Simulation summary

With r2SCAN+rVV10 with HSE06 band edges, we obtain for a rhombohedral YOF(0001)/monoclinic LaVO4(001) stack a valence band step from LaVO4 to YOF of 0.378 eV and a conduction band step from LaVO4 to YOF of 1.92 eV.

Calculations on Fm-3m Mg2Sn(111) on R-3m Bi2Se3(0001) with r2SCAN+rVV10 with HSE06 band edges yield a valence band step from Bi2Se3 to Mg2Sn of 1.44 eV and a conduction band step from Bi2Se3 to Mg2Sn of 1.26 eV.

With r2SCAN+rVV10 with HSE06 band edges, we obtain for a hexagonal BN(0001)/tetragonal CuGaS2(110) stack, lattice match 2 a valence band step from CuGaS2 to BN of -0.564 eV and a conduction band step from CuGaS2 to BN of 2.77 eV.

With r2SCAN+rVV10 with HSE06 band edges, we obtain for a trigonal MgO2H2(0001)/trigonal MgCl2(0001) stack a valence band step from MgCl2 to MgO2H2 of 3.43 eV and a conduction band step from MgCl2 to MgO2H2 of 2.97 eV.

With r2SCAN+rVV10 with HSE06 band edges, we obtain for a cubic KCl(100)/cubic KHgF3(100) stack a valence band step from KHgF3 to KCl of -0.948 eV and a conduction band step from KHgF3 to KCl of 3.48 eV.

With r2SCAN+rVV10 with HSE06 band edges, we obtain for an orthorhombic CaCl2(010)/tetragonal CuGaS2(110) stack a valence band step from CuGaS2 to CaCl2 of -2.96 eV and a conduction band step from CuGaS2 to CaCl2 of 1.90 eV.

Calculations on a cubic CsH(100)/rhombohedral BaSiF6(10-10) stack with r2SCAN+rVV10 with HSE06 band edges yield a valence band step from BaSiF6 to CsH of 5.88 eV and a conduction band step from BaSiF6 to CsH of -1.21 eV.

With r2SCAN+rVV10 with HSE06 band edges, we obtain for a cubic BaF2(111)/orthorhombic La3TaO7(110) stack, lattice match 2 a valence band step from La3TaO7 to BaF2 of -3.61 eV and a conduction band step from La3TaO7 to BaF2 of 0.301 eV.

With r2SCAN+rVV10 with HSE06 band edges, we obtain for an antifluorite Na2Te(111)/hexagonal WSe2(0001) stack a valence band step from WSe2 to Na2Te of 0.544 eV and a conduction band step from WSe2 to Na2Te of 1.85 eV.

With r2SCAN+rVV10 with HSE06 band edges, we obtain for an orthorhombic P(010)/cubic CaTe(100) stack a valence band step from CaTe to P of 0.221 eV and a conduction band step from CaTe to P of -1.41 eV.

Calculations on R-3c LaAlO3(11-20) on I-42d CuInS2(110), fit 2 with r2SCAN+rVV10 with HSE06 band edges yield a valence band step from CuInS2 to LaAlO3 of -2.45 eV and a conduction band step from CuInS2 to LaAlO3 of 1.60 eV.

With r2SCAN+rVV10 with HSE06 band edges, we obtain for an orthorhombic BaNb2O6(021)/cubic Si(100) stack a valence band step from Si to BaNb2O6 of -3.43 eV and a conduction band step from Si to BaNb2O6 of -0.206 eV.